crystal, space group, system, method, remark, E_form [eV]
orthorhombic Sn7Y3, "Cmmm, no. 65", "neutral Sn monovacancy (VSn) (site 2 of 4), 30-atom cell, Y-rich growth conditions", HSE06, doubtful: it includes the strain energy of another functional's geometry, 0.80
tetragonal Hg2CdS3, "I-4m2, no. 119", "neutral Hg monovacancy (VHg), 30-atom supercell, elemental reference states", mBEEF, doubtful: it includes the strain energy of another functional's geometry, 2.77
orthorhombic Bi2Sn2Ca, "Cmcm, no. 63", "neutral Bi interstitial (Bi_i), 30-atom supercell, elemental reference states", HSE06, doubtful: it includes the strain energy of another functional's geometry, 0.97
monoclinic Al3Sc4N7, "C2/m, no. 12", "neutral Al monovacancy (VAl) (site 2 of 2), 42-atom supercell, elemental reference states", r2SCAN+rVV10, doubtful: it includes the strain energy of another functional's geometry, 8.61
trigonal Pt2MgSrSi2, "P-3m1, no. 164", "neutral Si monovacancy (VSi), 54-atom supercell, elemental reference states", PBEsol, doubtful, 1.60
tetragonal Al5Ru6Ti, "I4/mmm, no. 139", "neutral Al monovacancy (VAl) (site 2 of 3), 24-atom supercell, elemental reference states", r2SCAN, -, 4.62
orthorhombic Ir3B2, "Fdd2, no. 43", "neutral interstitial He (He_i), 30-atom cell, Ir-rich growth conditions", r2SCAN+SOC, doubtful: it includes the strain energy of another functional's geometry, 3.91
tetragonal ZnHg6CdS8, "P-42m, no. 111", "neutral S monovacancy (VS) (next to 3 Hg and 1 Zn), 32-atom supercell, elemental reference states", r2SCAN+SOC, doubtful: it includes the strain energy of another functional's geometry, 1.76
rhombohedral Al4Ga4P7As, "R3m, no. 160", "neutral Ga monovacancy (VGa) (site 1 of 4), 48-atom supercell, elemental reference states", r2SCAN, -, 4.85
orthorhombic Si4C3Ge, "Pmc21, no. 26", "neutral Ge on the Si site (GeSi) (next to 2 C), 32-atom supercell, elemental reference states", HSE06, doubtful: it includes the strain energy of another functional's geometry, 0.63
monoclinic In2Cu9Mg, "C2/m, no. 12", "neutral Cu monovacancy (VCu) (site 2 of 3), 36-atom supercell, elemental reference states", PET-OMAD-S (machine-learned potential), -, 0.99
monoclinic SnCd3Pb4Se8, "Pm, no. 6", "neutral Pb monovacancy (VPb) (site 3 of 4), 32-atom supercell, elemental reference states", HSE06, doubtful: it includes the strain energy of another functional's geometry, 2.10
Cu2Si, P-62m, "neutral Cu-on-Si antisite (site 1 of 2), 27-atom cell, Cu-rich", LDA, doubtful: it includes the strain energy of another functional's geometry, -0.44
orthorhombic VCu3Se2Te2, "Cmm2, no. 35", "neutral Cu monovacancy (v_Cu) (site 1 of 2), 32-atom supercell, elemental reference states", PET-OMat-S (machine-learned potential), -, 0.68
orthorhombic Sn3Pb4S7, "Imm2, no. 44", "neutral Pb monovacancy (VPb) (site 3 of 4), 28-atom supercell, elemental reference states", vdW-DF-cx, doubtful: it includes the strain energy of another functional's geometry, 2.35
tetragonal Al3CuPt4Sr2, "P-4m2, no. 115", "neutral Al on the Pt site (AlPt) (site 2 of 3), 30-atom supercell, elemental reference states", LDA, doubtful: it includes the strain energy of another functional's geometry, 1.49
Ba2Cu4SnGe3, P-4m2, "neutral Ba vacancy, 30-atom cell, from the pure elements", PET-OMat-S (machine-learned potential), -, 3.20
monoclinic Sn6NiPd3, "P21/c, no. 14", "neutral Sn monovacancy (VSn) (next to 1 Ni, 4 Pd and 4 Sn), 40-atom supercell, elemental reference states", r2SCAN+rVV10, doubtful: it includes the strain energy of another functional's geometry, 1.43
cubic In2Ni6C, "Fm-3m, no. 225", "neutral C monovacancy (VC), 36-atom supercell, elemental reference states", optB88-vdW, doubtful: it includes the strain energy of another functional's geometry, 0.09
cubic RhNb3, "Fm-3m, no. 225", "neutral Nb on the Rh site (NbRh), 32-atom cell, Nb-rich growth conditions", PBEsol, -, -0.40
monoclinic SnPbSeTe, "P2/m, no. 10", "neutral Sn monovacancy (VSn), 32-atom supercell, elemental reference states", PBEsol, -, 1.24
tetragonal Ga4Cu3IrSr2, "P-4m2, no. 115", "neutral interstitial Xe (Xe_i), 30-atom supercell, elemental reference states", r2SCAN, -, 5.68
trigonal Al2WTi3C2, "P3m1, no. 156", "neutral Al on the C site (AlC) (next to 6 Ti), 32-atom supercell, elemental reference states", r2SCAN+SOC, -, 6.74
hexagonal Sn5Cu6Au, "P-6m2, no. 187", "neutral Sn monovacancy (VSn) (site 3 of 3), 36-atom supercell, elemental reference states", PBEsol, -, 1.76
orthorhombic GaZn2La3, "Cmmm, no. 65", "neutral La monovacancy (VLa) (next to 4 Ga and 4 Zn), 24-atom supercell, elemental reference states", PBEsol, -, 1.58
orthorhombic AlGa2Sb3, "Pmm2, no. 25", "neutral Ga on the Sb site (GaSb) (site 1 of 4), 24-atom supercell, elemental reference states", SOGGA11, doubtful: it includes the strain energy of another functional's geometry, 1.07
tetragonal BaLi2As2, "I4/mmm, no. 139", "neutral Li monovacancy (VLi), 45-atom supercell, elemental reference states", SCAN+rVV10, doubtful: it includes the strain energy of another functional's geometry, 1.59
tetragonal Pt4Co3Fe, "I4/mmm, no. 139", "neutral Pt monovacancy (VPt), 32-atom supercell, elemental reference states", MACE-MPA-0 (machine-learned potential), -, 2.02
triclinic Ag2BaGeSSe3, "P1, no. 1", "neutral Se on the S site (SeS), 32-atom supercell, elemental reference states", MACE-MPA-0+D3(BJ) (machine-learned potential), -, 0.30
tetragonal Al2Ni2PtRu, "P4mm, no. 99", "neutral Pt on the Al site (PtAl) (8-fold site), 24-atom supercell, elemental reference states", HSE06, doubtful: it includes the strain energy of another functional's geometry, 0.94
orthorhombic Zn4SSe2Te, "Amm2, no. 38", "neutral Zn monovacancy (VZn) (next to 2 S and 2 Se), 32-atom supercell, elemental reference states", r2SCAN+D3(BJ)+SOC, -, 2.98
trigonal Ti2ZrN3, "P-3m1, no. 164", "neutral N monovacancy (VN) (site 2 of 4), 48-atom supercell, elemental reference states", SOGGA11, doubtful: it includes the strain energy of another functional's geometry, 2.48